Calculated properties

Within DFT-r2SCAN, a Ga atom (bonded to 4 O; 3.50 Å from the defect) at an O vacancy holding two H (charge +2; as one H on metal and a hydroxyl; the missing O was bonded to 2 In and 1 Ga; nearest metals Ga at 1.8 Å, In at 2.1 Å, In at 3.0 Å, Ga at 3.7 Å and Ga at 3.7 Å) in amorphous InGaZnO4 (remark: such values missed their lab check; a learned potential made the glass) is found to have a ⁷¹Ga quadrupole coupling constant (C_Q) of -10.8 MHz and a quadrupolar asymmetry parameter η_Q of 0.41.